Calculated properties

Calculations on As₅P₃Ta₄ [P1] with DFT-r2SCAN yield a mean separation ⟨d⟩ between phosphorus and its 5 closest neighbors of 2.614 angstrom.